Ti<sub>3</sub>Si<sub>3</sub>N<sub>8</sub> [Pm]
functional: PET-MAD-S 1.6 (machine-learned potential)
formation energy per atom: -1.35 eV atom⁻¹

TaSiC<sub>2</sub> [P6<sub>3</sub>mc]
functional: PBE
formation energy per atom: 0.07 eV atom⁻¹

Cs3Rb5MnO6 [Cc]
functional: PBE+U
formation energy per atom: -1.40 eV atom⁻¹

Pt3In3Ga2 [Pmm2]
functional: PBEsol
formation energy per atom: -0.26 eV atom⁻¹

BaHg<sub>2</sub>Si<sub>2</sub>Se<sub>7</sub> [Pc]
functional: PBEsol
formation energy per atom: -0.57 eV atom⁻¹

HfRuN<sub>2</sub> (hafnium ruthenium nitride) [P-6m2]
functional: PET-OMat-S (machine-learned potential)
formation energy per atom: -0.24 eV atom⁻¹

Mg3CdF8 [Cmcm]
functional: PBE
formation energy per atom: -3.27 eV atom⁻¹

Ru<sub>2</sub>PtNiSi<sub>4</sub> (ruthenium platinum nickel silicide) [Pm]
functional: PET-OMat-S (machine-learned potential)
formation energy per atom: -0.58 eV atom⁻¹

SnPtS<sub>2</sub>Se<sub>2</sub> [P2/m]
functional: optB88-vdW
formation energy per atom: -0.49 eV atom⁻¹

intermetallic Ti<sub>4</sub>Co<sub>5</sub>Ni [P4/mmm]
functional: MACE-MPA-0 (machine-learned potential)
formation energy per atom: -0.31 eV atom⁻¹

LuAu3Al7 [R-3c]
functional: MACE-MPA-0 (machine-learned potential)
formation energy per atom: -0.49 eV atom⁻¹

VTaC<sub>2</sub> (vanadium tantalum carbide) [R-3m]
functional: PBE
formation energy per atom: -0.54 eV atom⁻¹